{"compound": "doubly H-occupied O vacancy in low-density a-InGaZnO4, ρ = 4.75 g cm⁻³", "system": "averaged over sites", "method": "DFT-r2SCAN", "remark": "a learned potential made the glass; not checked against measurements", "lowest elementary-step migration energy of metal-bound H to another metal, charge 0 [eV]": 0.78}